DFT results

r²SCAN gives Rh3NbY2 (R-3m, No. 166) a mean Bader charge (Y) of 1.61 e, a mean Bader charge (Nb) of 0.74 e and a mean Bader charge (Rh) of -1.32 e.

r2SCAN+rVV10 gives InAg2SrSe4 (I-42m, No. 121) an absorption of a small sphere in water (400 to 700 nm) of 6.8 μm²/μm³ and an absorption of a small sphere in water (700 to 1350 nm) of 5.5 μm²/μm³.